Calculated properties

Calculations on 3R-WS2 (R3m) (at 1.5 GPa) with PBE+D3(BJ) yield a change in volume of -2.603 %.

Calculations on Mg$_{2}$SSe (P3m1, #156) (external pressure of 6 GPa) with PBE yield a change in volume of -9.399 %.

With PBE, we obtain for NbTiCSi (P4/mmm, #123) (external pressure of 4.5 GPa) a change in volume of -2.372 %.

With PBEsol, we obtain for Hf$_{2}$ZrMoN$_{4}$ (P3m1, #156) (external pressure of 5 GPa) a change in volume of -1.784 %.